* La9Ga4 intermetallic (I4/m): r2SCAN real part of the dielectric constant at a wavelength of 633 nm -4.3, imaginary permittivity ε″ at 633 nm 27
* 1T-TaS2: r2SCAN+rVV10 real part of the dielectric constant at a wavelength of 633 nm -0.97, imaginary permittivity ε″ at 633 nm 8.1
* ScAlSi (Pnma): r2SCAN real part of the dielectric constant at a wavelength of 633 nm 0.89, imaginary permittivity ε″ at 633 nm 22
* tantalum ruthenium silicide (Ta2RuSi2) (P4/mbm): r2SCAN real part of the dielectric constant at a wavelength of 633 nm 18, imaginary permittivity ε″ at 633 nm 24